Ir₈Ni₁₅B₆ (space group Fm3̄m, cubic) by r2SCAN -> largest atomic moment 1.02 μB, magnetisation 0.38 T, size of the spin polarisation at Fermi level 59 %
Cu₄La₄O₄SeS₃ (space group P4mm, tetragonal) by r2SCAN -> volume 17.2 Å³/atom
SnTi₅Ag₁₂S₁₈ (space group C222₁, orthorhombic) by r2SCAN+rVV10 -> density 5.42 g/cm³, energy above competing phases 19 meV/atom, cohesive energy 4.09 eV/atom
Sn₃Li₂Br₈ (space group P1̄, triclinic) by HSEsol -> formation energy -1.05 eV/atom